Calculated properties

Formula & Theory & Remark & Rate per path of hopping in the second easiest direction (25 °C) [s⁻¹] & Rate per path of hopping in the second easiest direction (100 °C) [s⁻¹] & Rate per path of hopping in the second easiest direction (250 °C) [s⁻¹] & Rate per path of hopping in the second easiest direction (400 °C) [s⁻¹] \\
\hline
a single Ge adatom on bare α-quartz SiO2(0001), closed by siloxane bridges & transition-state theory on PBEsol with r2SCAN+rVV10's prefactor & the same calculation in r2SCAN+rVV10 missed its lab check on barriers; the prefactor is assumed, and may be tenfold off & 9.9e+08 & 4.9e+09 & 3e+10 & 8.1e+10 \\
Fe adatom on Ru(10-10) & transition-state theory on PBEsol & the same calculation in r2SCAN+rVV10 missed its lab check on barriers & 1.2e-06 & 0.0059 & 95 & 20000 \\
Mg adatom on W(211) & transition-state theory on RPBE with PBEsol's prefactor & the same calculation in r2SCAN+rVV10 missed its lab check on barriers & 0.00012 & 0.28 & 1900 & 260000 \\
lone P ad-atom directly on GaN(10-10), with no layer in between & transition-state theory on rev-vdW-DF2 with r2SCAN+rVV10's prefactor & the same calculation in r2SCAN+rVV10 missed its lab check on barriers; the search for paths was incomplete; the prefactor is assumed, and may be tenfold off & 4.2e-23 & 4.8e-16 & 5.3e-08 & 0.0015 \\
Co adatom on Mo(211) & transition-state theory on r2SCAN+rVV10 & this method missed its lab check on barriers; functionals disagree on its spin; the slab's magnetism may be an artefact & 1.2e-12 & 9.7e-08 & 0.039 & 49 \\
a single Al adatom on bare InAs(110) & transition-state theory on rev-vdW-DF2 with r2SCAN+rVV10's prefactor & the same calculation in r2SCAN+rVV10 missed its lab check on barriers; the adatom is metastable, as it's lower once it enters or rearranges the surface & 17 & 3500 & 1.6e+06 & 4.5e+07 \\